Calculated properties

gas-phase dissociative ionization e⁻ + SiMe2(OSiMe3)2 → (CH3)3SiOSi(CH3)2OSi(CH2)(CH3)2⁺ (rearranged) + H + 2 e⁻, parent molecule: octamethyltrisiloxane by PBE0-D3(BJ)//ωB97X-D3(BJ) (remark: not checked against measurements) => thermochemical threshold Eth(0 K) 9.93 eV
gas-phase ion-pair formation e⁻ + GaF3(py) → GaF2(py)⁺ + F⁻ + e⁻, py: pyridine by r²SCAN-D4//ωB97X-D3(BJ) (remark: not checked against measurements) => thermochemical threshold Eth(0 K) 8.78 eV
gas-phase dissociative electron attachment e⁻ + SnMe3(vinyl) → SnMe3⁻ + C2H3 by r²SCAN-D4//ωB97X-D3(BJ) (remark: not checked against measurements) => thermochemical threshold Eth(0 K) 1.49 eV
dissociative electron attachment to gas-phase ScH2 yielding H⁻ and ScH by r²SCAN-D4//ωB97X-D3(BJ) (remark: not checked against measurements; a ground state's spin is unsure) => thermochemical threshold Eth(0 K) 2.10 eV
gas-phase electron-impact dissociative ionization e + MoF3Cl3 → MoF3Cl2⁺ + Cl + 2e by CCSD(T)//ωB97X-D3(BJ) (remark: not checked against measurements; some of this molecule's thresholds have a large triples correction) => thermochemical threshold Eth(0 K) 11.15 eV
process HfF3Cl(g) + e⁻ → HfF3(g) + Cl⁺(g) + 2e⁻ by CCSD(T)//ωB97X-D3(BJ) (remark: not checked against measurements) => thermochemical threshold Eth(0 K) 18.19 eV
the gas-phase dissociative electron attachment e⁻ + In(NCO) → In⁻ + NCO by B2GP-PLYP-D3(BJ)//ωB97X-D3(BJ) (remark: not checked against measurements; an atom's spin-orbit lowering may be too small) => thermochemical threshold Eth(0 K) 4.10 eV
the gas-phase dissociative electron attachment e⁻ + LaCl2(NHMe) → LaCl(NHMe) + Cl⁻ by PBE0-D3(BJ)//ωB97X-D3(BJ) (remark: not checked against measurements) => thermochemical threshold Eth(0 K) 1.82 eV
process GaF3(C2H4)(g) + e⁻ → GaF2(C2H4)(g) + F⁺(g) + 2e⁻ by r²SCAN-D4//ωB97X-D3(BJ) (remark: not checked against measurements) => thermochemical threshold Eth(0 K) 22.60 eV
process CHF2Cl(g) + e⁻ → CHFCl(g) + F⁺(g) + 2e⁻ by r²SCAN-D4//ωB97X-D3(BJ) => thermochemical threshold Eth(0 K) 22.42 eV
process RhClBr2(g) + e⁻ → RhBr2(g) + Cl⁺(g) + 2e⁻ by r²SCAN-D4//ωB97X-D3(BJ) (remark: not checked against measurements; a ground state's spin is unsure) => thermochemical threshold Eth(0 K) 15.45 eV
gas-phase dissociative electron attachment e⁻ + SiMeI → SiMe + I⁻ by PBE0-D3(BJ)//ωB97X-D3(BJ) (remark: not checked against measurements) => thermochemical threshold Eth(0 K) 0.14 eV
gas-phase dissociative ionization e⁻ + NiCl2(SMe2) → NiCl2⁺ + Me2S + 2 e⁻ by PBE0-D3(BJ)//ωB97X-D3(BJ) (remark: not checked against measurements; a ground state's spin is unsure) => thermochemical threshold Eth(0 K) 12.42 eV
the gas-phase ion-pair formation e⁻ + ZrCl3(O2CH) → ZrCl2(O2CH)⁺ + Cl⁻ + e⁻ by B2GP-PLYP-D3(BJ)//ωB97X-D3(BJ) (remark: not checked against measurements) => thermochemical threshold Eth(0 K) 8.26 eV
gas-phase dissociative electron attachment e⁻ + RuMe → Ru⁻ + CH3 by PBE0-D3(BJ)//ωB97X-D3(BJ) (remark: not checked against measurements; an atom's spin-orbit lowering may be too small) => thermochemical threshold Eth(0 K) 1.45 eV
gas-phase dissociative ionization e⁻ + P(vinyl)2 → P(vinyl) + C2H3⁺ + 2 e⁻ by PBE0-D3(BJ)//ωB97X-D3(BJ) (remark: not checked against measurements) => thermochemical threshold Eth(0 K) 11.97 eV